Calculated properties

| crystal | system | theory | remark | C_Q(¹⁷O) [MHz] | quadrupole asymmetry parameter η |
|---|---|---|---|---|---|
| amorphous In-Ga-Zn oxide (In:Ga:Zn = 1:1:4) | O atom (bonded to 4 Zn; 2.59 Å from the defect) at interstitial H (charge -1; as H on metal; nearest metals Zn at 1.8 Å, Ga at 1.8 Å, Zn at 2.2 Å, Zn at 2.5 Å and Zn at 2.7 Å) | r2SCAN | such values missed their lab check; a learned potential made the glass; usually not the lowest form at this charge | 1.69 | 0.48 |